{"formula": "MgYAuPb", "sg": "F-43m", "case": "+2% biaxial strain in the (001) plane", "xc": "PBE", "remark": "doubtful", "energy relative to the unstrained cell [meV/atom]": 2.549}
{"formula": "In3P2Sb", "sg": "No. 44", "case": "+4.5% shear, axes [010] and [100]", "xc": "PBEsol", "energy relative to the unstrained cell [meV/atom]": 3.174, "shear stress [GPa]": 0.802}
{"formula": "AuPd", "sg": "No. 166", "case": "ε_biax = +2.4% in the (0001) plane, all other strains zero", "xc": "EAM (force field)", "energy relative to the unstrained cell [meV/atom]": 20.01, "mean in-plane stress, positive in tension [GPa]": 7.864}
{"formula": "Sr2AsF", "sg": "P4/mmm", "case": "-3% biaxial strain in the (001) plane, other dimensions held", "xc": "LDA", "energy relative to the unstrained cell [meV/atom]": 24.79, "mean in-plane stress, positive in tension [GPa]": -5.776}